compound  symmetry  method  theoretical bandgap energy [eV]
Au₂AgCu  P4/mmm  AM05  0.00